DFT results

2-atom Mn cluster on single-layer hexagonal BN, adsorbed without reacting with the surface
functional: PBEsol
remark: the same calculation in r2SCAN+rVV10 missed its lab check
energy of the heaped or upright form less the flat-lying form: -0.26 eV

adsorbate-free α-Al$_2$O$_3$(0001), ordered monolayer of the thiol C11H24OS (R-SH → RS* + H*, R = 11-hydroxyundecyl, H* on a surface anion), surface density 3.41 molecules per nm², 2 in each cell
functional: r2SCAN+rVV10 on rev-vdW-DF2 geometries
remark: this kind of calculation missed its lab check; such changes were mostly too negative
change in work function on coating (the step in the vacuum level, with no band bending): 1.18 eV

Mo(110) (clean surface), ordered monolayer of the amine C8H19N (R-NH2 → RNH2*, R = octyl), surface density 4.77 molecules per nm², 1 in each cell
functional: rev-vdW-DF2
remark: this kind of calculation missed its lab check
monolayer thickness (from the uncoated surface's top atom to the molecules', not counting H): 11.2 Å

monoclinic HfO2 (P21/c), Sn on Hf's site, charge -2, atom: O with 2 Hf at 1.98 to 2.07 Å and 1 Sn at 2.16 Å, 2.2 Å from the defect
functional: PBEsol ΔSCF on r2SCAN geometries
remark: such values missed their lab check
core-level O 1s binding-energy shift (relative to the same site in the perfect crystal): -0.83 eV
core-level O 1s binding-energy shift (relative to the mean over O's sites in the perfect crystal): -1.07 eV